First-principles data

Calculations on Pb6S5Se [P-3m1] with GGA-PBEsol yield a bulk modulus of 58 GPa.
Calculations on Rh4PtAl5 [P4/mmm] with GGA-PBEsol yield a bulk modulus of 210 GPa.
With SevenNet-0 (machine-learned potential), we obtain for Co2Ga2Ge [P-3m1] a bulk modulus of 136 GPa.
With PET-OMat-S (machine-learned potential), we obtain for MoMn5 [C2/m] a bulk modulus of 149 GPa.
With GGA-PBEsol, we obtain for Pd4AgAl5 [P4/mmm] a bulk modulus of 155 GPa.
With PET-OMAD-S (machine-learned potential), we obtain for CaSbN [P2_1/m] a bulk modulus of 53 GPa.
Calculations on Ti2TaVC2 [Cm] with GGA-PBEsol yield a bulk modulus of 188 GPa.
Calculations on Ga2AsPS6Se2 [P1] with PET-OMAD-S (machine-learned potential) yield a bulk modulus of 21 GPa.
Calculations on TaRhCo4 [F-43m] with GGA-PBEsol yield a bulk modulus of 248 GPa.
Calculations on dimanganese phosphide (Mn2P) [I4/mcm] with PET-OMat-S (machine-learned potential) yield a bulk modulus of 124 GPa.
With rVV10, we obtain for Li3PO4 [P-3m1] a bulk modulus of 73 GPa.
With GGA-PBEsol, we obtain for TiW2Pt [Ama2] a bulk modulus of 266 GPa.
With GGA-PBEsol, we obtain for BaLaCuSe4 [I4mm] a bulk modulus of 65 GPa.
With HSE, we obtain for LiCu2AsS4 [I-42m] a bulk modulus of 57 GPa.
With HSE, we obtain for FeGaSn [F-43m] (remark: not the ground state; doubtful) a bulk modulus of 110 GPa.
With GGA-PBEsol, we obtain for AgLi2PS4 [I-42m] a bulk modulus of 43 GPa.